Calculated properties

dissociation of adsorbed AlHI2 into AlI2* and H* on Al-terminated Ni2Al3(10-11)
functional: rev-vdW-DF2
remark: this method puts whole depositions too far uphill
ΔE of reaction with adsorbates at infinite separation: 0.21 eV

amorphous In-Ga oxide (In:Ga = 1:1), Ga atom (bonded to 4 O at 1.84 to 1.87 Å), defect-free, quenched sample 5
functional: HSE06 on r2SCAN geometries
remark: such values missed their lab check; a learned potential made the glass
⁷¹Ga quadrupole coupling constant (C_Q): -19.8 MHz

TiN(111), with a full layer of NH in the places of the next N, C atom (in C6H18N3Ti; bonded to 2 H, N and C; one of 2 alike) of the adsorbed product of the step N-Ti(NEtMe)3* + NH3 → N-Ti(NH2)(NEtMe)2* + HNEtMe (earlier: Ti(NEtMe)4 binds at N-H and loses NEtMe as HNEtMe), coverage 1.08 per nm²
functional: r2SCAN ΔSCF on r2SCAN+rVV10 geometries
remark: not checked against measurements; an idealized termination; the product may have lower forms; the hole is probably overscreened in this small cell
core-level C 1s binding-energy shift (relative to C bonded to 2 H, N and C in gaseous Ti(NEtMe)4, after adding the adsorbate-free surface's work function): -2.13 eV
final-state (screening) part of the C 1s shift (relative to C bonded to 2 H, N and C in gaseous Ti(NEtMe)4, after adding the adsorbate-free surface's work function): -1.26 eV

HI* dissociation into H* and I* on Cl-covered Ru(0001) (6.9 Cl atoms nm⁻²), 1.02 nm² cell
functional: rev-vdW-DF2
remark: not checked against measurements
ΔE of reaction with adsorbates at infinite separation: -1.24 eV